amorphous Si4O5N2, reaction Si-N + H2O → Si-OH + H-N of one molecule with one Si-N bond, at one 1.84 Å bond picked for a low transition state and for a low product, with the attacked Si bonded to 3 O and 1 N, and the leaving N to 3 Si at angles of 110° and 142° to the bond; r2SCAN+rVV10 (remark: barely checked against measurements; a learned potential made the glass; probably about 0.2 eV too low, to judge by coupled cluster on molecules); TS energy (relative to the isolated molecule and bare glass) 0.01 eV; Ea (from the molecule's lowest state next to the bond) 0.26 eV
Si28B6P4O75 glass (a borophosphosilicate with Si, B and P in the atomic proportions 14:3:2), reaction B-O + HCl → B-Cl + H-O of one molecule with one B-O bond, single reaction site chosen for low E_product, 1.35 Å bond, first shell of attacked B: 3 O, of leaving O: 1 B and 1 Si, θ(B–O–Si) = 134°; rev-vdW-DF2 on r2SCAN+rVV10 geometries (remark: barely checked against measurements; the glass is a bond-switching model; probably about 0.2 eV too low, to judge by coupled cluster on molecules; the attacked bond doesn't fully break); TS energy (relative to the isolated molecule and bare glass) 0.89 eV; Ea (from the molecule's lowest state next to the bond) 0.80 eV
amorphous HfO2 with 6.7 OH per nm², reaction [C4H10O3P]H* + MoCl5 → [C4H10O3P]MoCl4* + HCl at a full inhibitor layer of butylphosphonic acid (bound by BuPO3H2 + OH* → PC4H10O3* + H2O; 3.3 per nm²), 1.19 nm² cell; HSE06-D3(BJ)//r2SCAN+rVV10 (remark: not checked against measurements; an unconfirmed saddle; one patch of a glass that a learned potential made); ETS relative to the separated reactants 0.25 eV; transition-state energy relative to the adsorbed state 0.95 eV
amorphous Si3N4 film surface with NH2 and NH site densities of 4.3 and 4.3 nm⁻², respectively, reaction Ru(chd)(CO)3 → RuC9H8O3(NH2)* (in which the surface's Si-N bond parts, with what it took from the surface in brackets; Ru(chd)(CO)3 = tricarbonyl(1,3-cyclohexadiene)ruthenium) at a full inhibitor layer of acetylacetone (enol) (bound by Hacac + NH2* → C5H7O2* + NH3; 3.4 per nm²), less one molecule per cell,, simulation cell cross-section 1.16 nm²; optB88-vdW//r2SCAN+rVV10 (remark: not checked against measurements; a lower path may exist; its edge-sharing tetrahedra may be unusually reactive; one patch of a glass that a learned potential made; the slab has a lower form); ETS relative to the separated reactants 0.79 eV; transition-state energy relative to the adsorbed state 1.77 eV; change in transition-state energy on inhibition, inhibited minus uninhibited, most favourable site on each surface 0.00 eV